According to r2SCAN+rVV10, a single F adatom on Co(0001) (remark: not checked against measurements) has an adsorption energy relative to the free atom (negative = bound) of -4.531 eV.
At the HSE06 on r2SCAN geometries level, the perfect screw dislocation in AlSb (space group F-43m) (Burgers vector 1/2⟨110⟩, line along ⟨110⟩, core structure: shuffle set, in the middle of a six-membered ring, dipole array with cores 21 Å apart) (remark: not checked against measurements) shows an E/L (core + elastic) of 0.690 eV/Å.
At the HSE level, a Ti_{Ga} center in CuAu-I ordered GaInAs2 (an ordered alloy, in its lowest form at each charge) (remark: not checked against measurements) shows a defect relaxation volume for q = 0 of 5.0 Å3, a dE_f/dε for biaxial strain in the (001) plane, tension positive, q = 0 of -53 meV/% and a formation-energy slope versus tensile strain under uniaxial stress along [100] of the tetragonal cell, q = 0 of -26 meV/%.
At the r2SCAN-D4/SMD//B3LYP-D4 level, the aqueous cleavage of the Si-O bond of Si(OSiH3)3-OH (a cluster model of SiO2) by HF with H3O⁺ (3 further explicit waters, etchant at 1 mol/L, its parts already together, associative path) (remark: this method missed its lab check) shows a Gibbs free energy of activation ΔG‡ at 25 °C for the greatest climb from the reactants or any previously reached minimum of 67.5 kJ/mol and a log10(k_Eyring/s⁻¹) per bond at 25 °C with 1 mol/L pre-associated etchant of 1.0.
At the HISS level, a Si dangling bond (three C back bonds) near the interface of SiO2 with the polar faces of 4H-SiC (0.8 Å into the 4H-SiC from interface 1, the Si face, (0001), of 4H-SiC against SiO2, total charge +1, reaction: Si-H → bare Si + H in a nearby bond) (remark: one path at one site in one model; a route with other bond changes is lower; an end point may not be fully relaxed; the same calculation in HSE06 missed its lab check) shows an energy of the transition state relative to the neutral passivated site alone and a hole at the valence edge of 4H-SiC of 1.92 eV.
According to RPBE, Be2Hf (space group P6/mmm, no. 191) (remark: not checked against measurements; the lattice has imaginary phonons at 295 K in one or more functionals) has an A_FS (sum of spin-up and spin-down) of 33.1 Å⁻², an average carrier speed at the Fermi level of 5.19 ×10⁵ m/s and a DOS at E_F of 0.544 states/(eV atom).
According to LAK on r2SCAN geometries, an O atom (neighbours Ga at 1.92 Å (which has 4 O), Zn at 2.02 Å (4 O), Zn at 2.02 Å (4 O), Zn at 2.11 Å (4 O); 2.99 Å from the defect) at interstitial H (charge -1; as H on metal; nearest metals Zn at 1.6 Å, Zn at 1.7 Å, Ga at 2.3 Å, Zn at 2.9 Å and Zn at 3.0 Å) in amorphous In-Ga-Zn-O (In:Ga:Zn = 1:3:6) (remark: such values missed their lab check; a learned potential made the glass; usually not the lowest form at this charge) has a C_Q(¹⁷O) of 2.84 MHz and an EFG asymmetry parameter η of 0.86.
At the HSE06 ΔSCF on r2SCAN+rVV10 geometries level, a surface Al atom (bonded to 3 O, and to C of the adsorbate; 0.7 Å above the adsorbate-free surface's top heavy atom) beside reacted SiMe3(OMe) (split into C3H9OSi (on Al and O) and CH3 (on Al)) on Al2O3(0001) (α phase, clean surface) (coverage 0.73 per nm²) (remark: its lab check passed, but had no case like this; its calibration, in a metal, may not carry over; other products may be lower) shows an E_B(Al 2p3/2) (adsorbate-free surface E_vac = 0, calibrated to one experimental line) of 77.91 eV.
At the GGA-PBEsol level, vacancy-mediated Na diffusion on the Zn sublattice in zinc(II) oxide (path: the lowest for long-range travel within one plane, charge -3) (remark: the pair may not be bound; a rival form or path lies close; not checked against measurements) shows an activation volume for migration (positive when the barrier increases with pressure) of -4.7 Å3, a ∂E_m/∂ε_biax in the (001) plane, tensile strain positive of 66 meV/%, a lower limit over orientations of the slope of hopping barrier versus tensile strain, uniaxial loading along [100] of -28 meV/% and a maximum strain derivative of the migration barrier over orientations, uniaxial stress along [100] (tensile strain positive) of 74 meV/%.
According to PBEsol on rescaled r2SCAN geometries, a free-standing 0.43 nm diameter [111] nanowire of metallic rhodium (space group Fm-3m, no. 225) (7 atoms per repeat) (remark: functionals differ widely on its moments; a lower magnetic state may have been missed) has a maximum atomic magnetic moment of 0.46 Bohr magnetons, a lowest signed atom-resolved magnetic moment (positive along the largest moment) of -0.02 Bohr magnetons and a signed sum of atomic magnetic moments in the 7-atom cell of 2.74 Bohr magnetons.
According to r²SCAN, platinum (space group Fm-3m, no. 225) (in shear on (110) along [001], other stresses relaxed) (remark: not checked against measurements; a lower, probably false magnetic state was set aside; sensitive to the electronic smearing; in r2SCAN an instability sets in before the peak) has a γ_eng at τ_peak of 14 %.
At the r2SCAN+rVV10//rev-vdW-DF2 level, SiClN(CH3)2(ads) on Ti5Si3(0001) with Si/Ti termination (remark: the same calculation in rev-vdW-DF2 missed its lab check; run without spin, with rev-vdW-DF2's change with spin added; the program warned about an electronic state; some starts fell apart, so it may be short-lived) shows a formation energy with respect to gaseous CH4, NH3, SiH4, HCl and H2 of -1.68 eV.
At the r2SCAN+rVV10 level, wurtzite AlN with Be on 12.5% of the cation sites and Ge on 12.5% of the cation sites (stress-free, one quasi-random Al36Be6Ge6N48 cell) shows an average Z*_Born(Al) for directions perpendicular to c of 2.55 e, a mean transverse (Born) effective charge Z*_T of Al for displacement and polarization along c of 2.71 e, an average Z*_Born(Ge) for directions perpendicular to c of 3.02 e, a mean transverse (Born) effective charge Z*_T of Ge for displacement and polarization along c of 3.25 e, an average Z*_Born(Be) for directions perpendicular to c of 1.79 e and a mean transverse (Born) effective charge Z*_T of Be for displacement and polarization along c of 1.85 e.
According to detailed balance with unit sticking on r2SCAN+rVV10//rev-vdW-DF2, CO* on Al-terminated θ-CuAl2(001) (remark: the same calculation in rev-vdW-DF2 missed its lab check on binding energies) has a lg(k_des/s⁻¹) at T = 200 °C of 8.7, a lg(k_des/s⁻¹) at T = 300 °C of 10.1 and a lg(k_des/s⁻¹) at T = 400 °C of 11.1.
At the harmonic transition-state theory on RPBE//rev-vdW-DF2 level, loss of one I atom from adsorbed SiF2I to the surface, forming SiF2* and I*, on Si-terminated Mo3Si(110) shows a log10 of the forward rate constant in s⁻¹ at 200 °C of 9.9, a log10 of the forward rate constant in s⁻¹ at 300 °C of 10.4, a log10 of the forward rate constant in s⁻¹ at 400 °C of 10.8 and a 300 °C reverse rate constant per site at unit coverages, log10(k/s⁻¹) of 11.5.
According to ωB97X-D3(BJ), gaseous Mg(iPr-amd)⁻ (singlet, anion of: (N,N'-diisopropylacetamidinato)magnesium) has a shortest centre–ligand Mg–N bond distance of 2.210 Å, a longest centre–ligand distance r_max(Mg–N) of 2.230 Å and a θ_N-Mg-N of 60 degrees.
According to ωB97M-V/SMD//B3LYP-D4, the first transition state for Si–O bond cleavage in Si(OSiH3)2Cl-OSiH3 (SiO2 cluster model) by H3PO4 in water (3 further explicit waters, etchant at 1 mol/L, associative path; at this point: Si-O forms) has a Si–O(leaving group) Wiberg bond index of 0.76, an intrinsic atomic orbital (IAO) charge on the Si center of 1.76 e, a charge of the departing O atom in the intrinsic atomic orbital basis of -1.00 e and a Si-O Wiberg bond order (forming bond) of 0.21.
According to RPBE, a 3-atom Au cluster on W(110) (unreacted with the surface) (remark: the same calculation in r2SCAN+rVV10 missed its lab check) has an energy of the heaped or upright form less the flat-lying form of 0.81 eV.
At the r²SCAN level, a Co_{Si} center in sinoite (disilicon dinitride oxide) shows a number of unpaired electrons (q = +1) of 0.0, a number of unpaired electrons (q = 0) of 5, a number of unpaired electrons (q = -1) of 4, a number of unpaired electrons (q = -2) of 3, a Co local moment for q = 0 (PAW sphere) of 3.06 Bohr magnetons and a Co local moment for q = -1 (PAW sphere) of 2.91 Bohr magnetons.
According to HSE06 on r2SCAN+rVV10 geometries, monoclinic (P21/c) ZrO2 with Al on 6.25% of the cation sites and compensating vacancies on 1.56% of the O sites (clamped to the polar phase's (001) plane at -1% biaxial strain, in its own lowest orientation, one quasi-random Zr30Al2O63 cell) (remark: not checked against measurements) has a computed E_gap (counting any defect levels) of 5.21 eV.
At the r2SCAN ΔSCF on r2SCAN+rVV10 geometries level, an O atom (bonded to C; one of 5 alike) of intact adsorbed Mo(CO)6 on F-terminated m-HfO2(-111) (18.3 F nm⁻²) (coverage 0.76 per nm²) (remark: not checked against measurements; the surface is metastable, as it has a lower form; a bond of the surface opens) shows a core-level O 1s binding-energy shift (relative to O bonded to C in gaseous hexacarbonylmolybdenum) of -0.11 eV, an initial-state part of the O 1s shift (relative to O bonded to C in gaseous hexacarbonylmolybdenum) of 0.63 eV and a final-state (screening) part of the O 1s shift (relative to O bonded to C in gaseous hexacarbonylmolybdenum) of -0.74 eV.
At the r2SCAN-D4//ωB97X-D3(BJ) level, the gas-phase reaction MoO2Br2 + Si(O)(OSiH3)2 → MoO2(OSiBr(OSiH3)2)Br (second reactant: a molecular model of a silanone, which is an Si=O; surface modeled: silica) (remark: not checked against measurements) shows a H(products) − H(reactants) at 298 K of -265.5 kJ/mol.
According to r2SCAN+rVV10, Ni4 cluster adsorbed on monolayer MoSe2 (lowest flat-lying form) has a shortest Ni-Ni bond length in the cluster of 2.34 Å, a minimum distance to surface Se atoms of 2.13 Å, a net atomic charge summed over the cluster, Bader method of 0.71 e, a sum of the Hirshfeld spin moments of the cluster atoms of 0.0 Bohr magnetons and a cluster adhesion energy referenced to the unrelaxed gas-phase cluster in its supported shape (positive means bound) of 7.17 eV.
At the r2SCAN+rVV10//rev-vdW-DF2 level, the CH2CC + O → CHCC + OH reaction with all species adsorbed on Ir(211) (remark: not checked against measurements) shows a reaction energy with each species adsorbed separately of 0.58 eV.